Calculated properties

At the rev-vdW-DF2 level, the BCl3 adsorption complex on clean Pd(111) (coverage 0.95 per nm², intact) shows a shortest bond from adsorbate B to surface Pd of 2.05 Å.